Compound, Symmetry, Case, Method, Remark, Result
WMoSe2Te2, #187, "neutral antisite Mo on the W sublattice, 24 atoms per supercell", GGA-PBE, -, theoretical widest gap in the density of states around E_F 0.724 eV; theoretical highest occupied to lowest unoccupied eigenvalue gap 0.724 eV
SnGeS4, -, "neutral S vacancy in a sheet, 24-atom cell", LAK, doubtful, electron affinity 5.31 eV